First-principles data

α-Al2O3(0001) hydroxylated to 15.3 bridge-bonded OH per nm², ordered monolayer of the aminosilane C16H21NSi (O-H* + R-SiMe2(NMe2) → O-SiMe2R* + HNMe2, R = biphenyl-4-yl), 2.56 molecules per square nanometre, with 2 in the computational cell by rev-vdW-DF2 (remark: this kind of calculation missed its lab check; such tilts were far too large) → average cant angle of the tails, measured from the surface normal 47.5 deg
Al4Ca (I4/mmm), interstitial Cl by r²SCAN (remark: not checked against measurements; a host atom left its site as it relaxed; may depend on the cell's size) → formation energy relative to the most stable Cl site in the extreme Al-rich limit, where a native defect has zero formation energy 1.38 eV, formation energy relative to the most stable Cl site in the extreme Ca-rich limit, where a native defect has zero formation energy 1.43 eV, E_f − E_f,min for Cl sites at mid-range chemical potentials 1.07 eV
Al-substituted m-phase Hf0.5Zr0.5O2 (P21/c) with an Al cation fraction of 6.25% and a compensating O-vacancy fraction of 1.56%, coherent with the (001) plane of the polar phase at -2% biaxial strain, in its own most stable orientation, one SQS supercell (Hf15Zr15Al2O63) by r2SCAN+rVV10 (remark: not checked against measurements) → shortest axis of the pseudocubic unit cell 4.919 Å, median of the three pseudocubic lattice parameters 5.135 Å, longest pseudocubic lattice parameter 5.337 Å
a-Si2N2O, reaction Si-O + HF → Si-F + H-O of one molecule with one Si-O bond, for one representative 1.64 Å Si–O bond, attacked Si coordinated by 1 O and 3 N, leaving O by 2 Si, Si–O–Si angle 122° by r2SCAN+rVV10 (remark: a learned potential made the glass; other bonds change too; the attacked bond doesn't fully break) → zero-point energy correction to the reaction energy (relative to the free gas and the empty glass) 0.12 eV
C (Fd-3m), Cu on C's site, charge -2, spin 1/2, about Cs symmetry, nucleus: C with 4 C at 1.53 to 1.55 Å, 3.97 Å from the atom with the most spin by HSE06 → ¹³C hyperfine tensor eigenvalue with the smallest absolute value 18.6 MHz, principal ¹³C hyperfine coupling constant of intermediate magnitude 18.8 MHz, ¹³C hyperfine tensor eigenvalue with the largest absolute value 26.1 MHz, core polarisation term of the ¹³C isotropic HFCC -2.24 MHz
[Ru(C2O4)(OH)(H2O)3] in aqueous solution, octahedral, doublet, ligand bound by 2 carboxyl O; ligand, in any protonation state: oxalate by B3LYP-D4/C-PCM with 12 explicit outer waters → mean coordination bond length ⟨Ru–O(carboxyl)⟩ 2.048 Å, average Ru–OH bond length 1.954 Å, average Ru–O distance to the coordinated water molecules 2.102 Å, hydrogen-bond number N_HB (donor: solute, acceptor: outer waters) 7, count of accepted hydrogen bonds from outer-sphere water 4
HfO2 (Pca2₁), (101)-oriented film under +2% epitaxial (biaxial) strain, coherent switching in which polar and spacer layers interchange by r²SCAN (remark: not checked against measurements; another path to the same state is lower) → polarization switching barrier 51.7 meV per formula unit
hydroxylated α-cristobalite SiO2(101) with 4.9 single silanols per nm², etch step (*NH)(*O)2SiF + H(g) → (*O)2SiHF + *NH• (H• breaking the Si-N back bond, from the Si side; NH in place of one of the site's O neighbours), 1.63 nm² slab cell by ωB97M-V//r2SCAN+rVV10 with a CCSD(T) cluster correction (remark: this method missed its lab check on barriers; semilocal DFT tends to lower or remove radicals' barriers; the product is barely a minimum; the saddle may be that of another motion) → reverse reaction barrier -0.01 eV
electron-attachment-induced H2O loss from gas-phase ZrCl4(OH2) giving ZrCl4⁻ by B2GP-PLYP-D3(BJ)//ωB97X-D3(BJ) (remark: not checked against measurements) → 0 K thermochemical limit for the reaction -0.90 eV
the Σ53 (950)[001] symmetric tilt grain boundary in fcc Al by r²SCAN (remark: not checked against measurements) → work of separation relative to the crystal's relaxed free surfaces 1.64 J/m^2, Griffith work of fracture of the perfect crystal on the boundary planes 2.31 J/m^2
tetragonal titanium dodecaberyllide, cell and coordinates from the r²SCAN meta-GGA by LAK + Boltzmann transport with a constant mean free path (remark: the same calculation in r2SCAN missed its lab check; so anisotropic that a polycrystal's value can lie far from the mean) → apparent carrier concentration from the magnitude of the mean Hall coefficient at 295 K 2.12 ×10²² cm⁻³, Hall mobility μ_H at 295 K per nanometer of mean free path 2.41 cm² V⁻¹ s⁻¹
amorphous InGaZnO4 (cooled at 3 K/ps), In atom (bonded to 6 O; 3.90 Å from the defect) at an O vacancy holding one H (charge +1; as H on metal; the missing O was bonded to 1 In, 1 Ga and 1 Zn; nearest metals In at 1.7 Å, Ga at 2.1 Å, Zn at 2.2 Å, Zn at 2.8 Å and Ga at 3.0 Å) by r²SCAN (remark: not checked against measurements; a learned potential made the glass; without the cell's charged background, about 0.2 eV higher per unit of positive charge; with the core hole its sign may differ) → In 1s XPS binding energy shift (initial-state approximation) referenced to the mean of all In sites in the defect-free film 0.04 eV, defect-induced initial-state shift in the In 1s binding energy of the same atom -0.04 eV
step in which adsorbed Mo(C6H6)(CO)3 and adsorbed O react to give adsorbed Mo(C6H6)(CO)2 and adsorbed CO2 on Mo(110) by harmonic transition-state theory on r2SCAN+rVV10//rev-vdW-DF2 (remark: the same calculation in rev-vdW-DF2 missed its lab check on barriers) → log10 of the site-normalized forward rate constant in s⁻¹ at unit coverages, 200 °C -12.6, log10 of the site-normalized forward rate constant in s⁻¹ at unit coverages, 300 °C -8.0, log10 of the site-normalized forward rate constant in s⁻¹ at unit coverages, 400 °C -4.8, log10 k_b (s⁻¹ per site, unit coverages) at 300 °C 2.5
Ir(111)-(2×2)-O (θ = 1/4, fcc sites), O atom (bonded to Mo, and to Ir of the surface) of intact adsorbed MoO2Cl2, surface coverage 0.98 nm⁻² by r2SCAN on r2SCAN+rVV10 geometries (remark: a bond of the surface opens) → ground-state Bader charge of O -0.88 e, Bader charge of O with the core hole (hole charge included) -0.65 e, number of electrons gained by the adsorbate on core-hole formation from Bader analysis, which overestimates the charge transfer 0.80
a-HfSiO4, one Kr atom, TS at one cell's bottleneck, 1 Hf/5 Si/6 O ring, center 1.86 Å from nearest undisplaced glass atom, min. contact Kr–O 2.58 Å by r2SCAN+rVV10 (remark: a learned potential made the glass) → highest harmonic vibrational wavenumber of the guest in the rigid glass 230 1/cm, rigid-host harmonic frequency ω of guest mode 2 (in descending order of frequency) 130 1/cm
cobalt at the Σ19 (331)[1-10] symmetric tilt grain boundary in face-centered cubic copper, solute concentration at the boundary of 1 atom/1.11 nm² by RPBE (remark: the same calculation in r2SCAN missed its lab check) → E_seg at the most favorable segregation site, relative to a substitutional site in bulk Cu (negative if bound) 0.02 eV
reactant complex of the gas-phase reaction MoO2Br2 + SiF(OH)(OSiH3)2 → MoO2(OSiF(OSiH3)2)Br + HBr, singlet; second reactant: a molecular model of a silanol beside a fluoride; surface modeled: silica by ωB97X-D3(BJ) → Mo–Br distance (bond broken in the reaction) 2.43 Å, Mayer bond index of the Mo-Br bond that the reaction cleaves 0.97, H–O distance (bond broken in the reaction) 0.96 Å, Mayer bond index of the H-O bond that the reaction cleaves 0.91, r_Mo–O (bond formed during the reaction) 2.46 Å, Mayer bond order of the Mo–O bond formed in the reaction 0.19
dissociative ionization of gas-phase CdF2 by electron impact to give CdF⁺ + F + 2e⁻ by ωB97M-V//ωB97X-D3(BJ) (remark: not checked against measurements) → 0 K thermochemical limit for the reaction 13.38 eV
reaction Me-amd* → CH3CNCH3* + CH3N* on Al-terminated θ-CuAl2(001), Me-amd: N,N'-dimethylacetamidinate by optB88-vdW//rev-vdW-DF2 (remark: not checked against measurements) → reaction energy E_rxn, non-interacting separate adsorbates -0.68 eV
α-gallia, interstitial copper atom by DD-RSH-CAM → minimum Cu–O interatomic distance in charge state +3 1.93 Å, minimum Cu–O interatomic distance in charge state +2 1.96 Å, minimum Cu–O interatomic distance in charge state +1 2.07 Å
In-N bond breaking by HF(aq) in InN modeled as an In(OH)F(H2O)-NHIn(OH)2(H2O) cluster, 1 M etchant, 3 more waters treated explicitly, bond from the metal to the incoming group forms first by ωB97M-V/SMD//B3LYP-D4 (remark: this method missed its lab check; the metal has fewer neighbors than in many solids, so may react far more easily than its film; the metal may hold too few waters; ωB97M-V's barriers on metals are below measured ones; forms with a further bridge, which can be much lower, were left out) → gas-phase electronic term ΔE‡_gas of the Gibbs energy of activation at 25 °C 71.9 kJ mol⁻¹, solvation part of ΔG_act (continuum model, T = 25 °C) -6.5 kJ mol⁻¹, zero-point energy contribution to the Gibbs free energy of activation at 25 °C -6.7 kJ mol⁻¹, thermal enthalpy contribution to the Gibbs free energy of activation at 25 °C -1.5 kJ mol⁻¹, contribution of the entropy of activation to ΔG‡ at 25 °C (−TΔS‡) 2.5 kJ mol⁻¹
CH3NC(CH3)NCH2* dissociation to CH3NC(CH3)NCH* + H* at the (0001) surface of cobalt by harmonic transition-state theory on RPBE//rev-vdW-DF2 → log10 of the forward rate constant in s⁻¹ at 200 °C 9.8, log10 of the forward rate constant in s⁻¹ at 300 °C 10.4, log10 of the forward rate constant in s⁻¹ at 400 °C 10.8, log10 k_b (s⁻¹ per site, unit coverages) at 300 °C 8.3, log₁₀ of the surface reaction probability per collision from the gas phase at 300 °C -1.0
I⁺ fragment ion production via e⁻ + TiOI → TiO + I⁺ + 2e⁻ in the gas phase by PBE0-D3(BJ)//ωB97X-D3(BJ) (remark: not checked against measurements; includes a large, rough spin-orbit shift) → 0 K thermochemical limit for the reaction 13.60 eV
near-interface Si dangling bond with three N back-bonds at Si3N4 on both polar faces of Al0.25Ga0.75N, 5.1 Å into the amorphous Si3N4 from interface 2, the N face, (000-1), of Al0.25Ga0.75N against Si3N4, total charge 0, reaction: Si• + HF → Si-F + H by r2SCAN + transition-state theory with a kT/h prefactor (remark: one path at one site in one model; a higher saddle may be missing; more than one step, with one saddle converged; not checked against measurements) → common logarithm of the zero-point-corrected back-reaction rate in s⁻¹ at 125 °C 5.8, common logarithm of the zero-point-corrected back-reaction rate in s⁻¹ at 400 °C 8.9
cleavage of chlorine from surface-bound SiCl3F, with SiCl2F and Cl both staying adsorbed, on NiSi2(111) terminated by silicon by rev-vdW-DF2 → length of the breaking Si-Cl bond in the transition state 2.25 Å, ν_imag of the transition state (magnitude, slab frozen) 74 1/cm, net charge on the adsorbate at the saddle point (Bader partitioning) -0.44 e, ΔE_ZPE‡ for the forward reaction -0.03 eV
dimerized Si(100)-(2×1) surface saturated with one H atom per dimer atom, reaction Si-H* + HfCpCl3 → Si-Cl* + HfH(C5H5)Cl2 (HfCpCl3 = trichloro(cyclopentadienyl)hafnium), in-plane cell area 1.18 nm² by ωB97M-V//r2SCAN+rVV10 (remark: r2SCAN+rVV10 missed its lab check on barriers) → E_a from the adsorbed state 1.25 eV, saddle-point energy relative to the isolated reactants 0.64 eV
single interstitial Rh atom in a-Ta4N5, initially placed in the largest voids and relaxed, averaged over sites by r²SCAN (remark: this method missed its lab check; a learned potential made the glass; the glass settled further at some sites; single hops understate the barrier to diffusion) → min E_m (single hop) 1.29 eV, solution energy at the saddle point of the lowest-barrier hop, relative to bulk Rh 1.56 eV
amorphous In-Ga-Zn-O (In:Ga:Zn = 1:1:2), defect-free by LAK ΔSCF on r2SCAN geometries (remark: such values missed their lab check; a learned potential made the glass) → change in the mean binding-energy difference O 1s less Ga 2p (relative to crystalline β-Ga2O3, mean over 6 quenched samples) -0.22 eV, change in the mean binding-energy difference O 1s less Ga 2p (relative to crystalline β-Ga2O3, lowest of 6 quenched samples) -0.34 eV, change in the mean binding-energy difference O 1s less Ga 2p (relative to crystalline β-Ga2O3, highest of 6 quenched samples) -0.08 eV, 1σ scatter of the shift in mean BE(O 1s) − mean BE(Ga 2p) over 6 quenched structures 0.09 eV, change in the mean binding-energy difference O 1s less In 3d (relative to crystalline In2O3, mean over 6 quenched samples) 0.14 eV, change in the mean binding-energy difference O 1s less In 3d (relative to crystalline In2O3, lowest of 6 quenched samples) 0.06 eV
Bi_4 adsorbed on the (2×2) O(hcp)/Ru(0001) surface at 0.25 ML O coverage, lowest-energy structure lying parallel to the surface by r2SCAN+rVV10 (remark: the slab's magnetism may be an artefact) → minimum intra-cluster Bi-Bi bond length 3.19 Å, shortest distance to a surface Ru atom 2.63 Å, q_B(cluster) 0.95 e, Σm_Hirshfeld over the cluster atoms (spin only) 0.0 Bohr magnetons, adhesion energy from a single-point free-cluster reference at the supported geometry (positive if bound) 10.55 eV
Hf(HBr)NBr adsorbed on Hf/N-terminated HfN(100) by rev-vdW-DF2 (remark: the program warned about an electronic state) → internal Hf-N bond length of the adsorbate 1.87 Å
dissociation of gaseous ZnH(NiPr2) into ZnH and NiPr2 by PBE0-D3(BJ)//ωB97X-D3(BJ) (remark: not checked against measurements) → BDE at 0 K 2.93 eV
single Pd atom on suspended graphene with a one-ring pore (six C atoms removed) and O substituted at its 6 rim sites by HSE06+rVV10 on r2SCAN+rVV10 geometries (remark: not checked against measurements) → activation energy for penetration of the sheet from the site where it lands 1.05 eV